We ran r2SCAN+D3(BJ) on a nanosheet of RhSbS3 [#11] (1L nanosheet) and found that its ionization energy is 5.18 eV. We ran r2SCAN+rVV10 on a nanosheet of HfSnS4 (hafnium tin sulfide) [#15] (2L) and found that its ionization energy is 7.03 eV. When a (10-10) slab of MgCdZnSe3 (magnesium cadmium zinc selenide) [#186] (3.6 Å thick film) is calculated with HISS, the ionization energy is 6.52 eV. When the (110) surface of K4AgCl5 [I4] (13.5 Å film) is calculated with HLE17, the ionization energy is 6.38 eV.